Calculated properties

Formula; System; Functional; Remark; Result
dissociative ionization of gas-phase CFClBr by electron impact to give CClBr⁺ + F + 2e⁻; -; ωB97M-V//ωB97X-D3(BJ); not checked against measurements; thermodynamic threshold (T = 0 K) 13.17 eV
SiI(a) → I(a) + Si(a) on the Mo3Si(110) surface terminated by Si; -; harmonic transition-state theory on rev-vdW-DF2; "this method missed its lab check on barriers; the saddle has no imaginary mode on a rigid slab; the saddle is mainly another motion than the bond's breaking"; "log10 of the forward rate coefficient in s⁻¹ at 200 °C 10.8; log10 of the forward rate coefficient in s⁻¹ at 300 °C 11.1; log10 of the forward rate coefficient in s⁻¹ at 400 °C 11.3; log10 kb (s⁻¹ per site, unit coverages) at 300 °C 7.1"
amorphous SiO2 with 4.1 Si-CH3 per nm²; "O atom (in C4H8O; bonded to C, and to Si of the surface) of reacted butanal (turned into C5H11O (with CH3 from the slab, on Si)), coverage 0.69 per nm²"; r2SCAN on r2SCAN+rVV10 geometries; "one small patch, and a learned potential made the glass; other products may be lower"; "initial-state Bader charge of O (no core hole) -1.40 e; Bader atomic charge q(O) in the core-hole final state, hole charge counted -0.79 e; Bader electron gain ΔN of the adsorbate in response to core ionization (overestimates the transferred charge) 0.33"
Si(CH3)2(CHCH2)* → Si(CH3)2* + CH2CH* on Al-terminated θ-CuAl2(001); -; RPBE//rev-vdW-DF2; not checked against measurements; reaction energy relative to isolated adsorbed species, without coadsorbate interactions -0.34 eV